[r²SCAN+rVV10] hydroxylated monoclinic ZrO2(-111) facet bearing 4.5 bridging OH groups per square nanometer, tricarbonyl(trimethylenemethane)ruthenium adsorbed on a full inhibitor layer of butanal (bound by butanal + H* → C4H9O*; 3.0 per nm²), less one molecule per cell,, 1.33 nm² cell: nearest-neighbor distance from the molecule's O to surface Zr = 2.62 Å, precursor Ru height above the top non-hydrogen atom of the undisturbed layer = -0.2 Å, net Bader charge of the adsorbed molecule = -0.02 e